Computed values

trigonal Ge2BiGaS5 (P3m1) by HSE03 → theoretical direct band gap 0.813 eV
orthorhombic Gd2EuO3 (Imm2) by MACE-MPA-0 (machine-learned potential) → Hill shear modulus 32.00 GPa, Young's modulus E in the Hill approximation 84.40 GPa
CdSn2ZnO4 (Pmm2) by PBEsol (remark: doubtful) → hole effective mass mh* harmonically averaged over directions 1.490 mₑ
trigonal MgZnO2 (P3m1), at 8 GPa by PBEsol → relative change in volume ΔV/V0 -5.307 %